compound, symmetry, theory, formation energy [eV per atom]
PdPt2NiSi2, P3m1, GGA-PBEsol, -0.6